We ran BEEF-vdW on BiPt4Sb3Se4 in Cm and found that its formation energy is -0.36 eV atom⁻¹. When Ga2InO6Sc in Imm2 is calculated with r²SCAN+D3(BJ) (remark: doubtful: it includes the strain energy of another functional's geometry), the formation energy is -2.49 eV atom⁻¹. When Zr2SeTe3 in P-3m1 is calculated with MS-B86bl (remark: doubtful: it includes the strain energy of another functional's geometry), the formation energy is -1.01 eV atom⁻¹. We ran DFT (PBEsol) on NaSnF2Cl in P21/m and found that its formation energy is -2.11 eV atom⁻¹.